First-principles data

Compound, Space group, experiment, Functional, Superconducting transition temperature from isotropic Eliashberg theory [K]
ScTiAl6, Fm-3m, -, isotropic Eliashberg theory in PBEsol, 0.0
SrAu, Cmcm, -, isotropic Eliashberg theory in PBEsol, 0.0
cubic ZrTa₂Mo, "Fm3̄m, no. 225", -, isotropic Eliashberg theory in PBEsol, 12.0
trigonal LiTa₂S₄, "P3̄m1, no. 164", -, isotropic Eliashberg theory in PBEsol, 0.7
Ti₂InN MAX phase, -, "superconducting temperature 7.3 K (Cr2AlC type, polycrystal, resistivity)", isotropic Eliashberg theory in r2SCAN, 1.0
LiSc2Tc, Fm-3m, -, isotropic Eliashberg theory in PBEsol, 0.0
tetragonal ThNb₂Si₂C, "P4/mmm, no. 123", -, isotropic Eliashberg theory in PBEsol, 0.9
hexagonal LaMgZn, "P6̄2m, no. 189", -, isotropic Eliashberg theory in PBEsol, 1.2